Computed values

formula	case	theory	remark	longest C-O bond length in the adsorbate [Å]	molybdenum–nitrogen bond length in the adsorbate [Å]	nitrogen–oxygen bond length in the adsorbate [Å]
MoCp(CO)2(NO) adsorbed on Mo(110) precovered with 6.8 O per nm²	simulation cell of 1.75 nm² in the surface plane	rev-vdW-DF2	an adsorbed state may be short-lived	1.36	1.99	1.45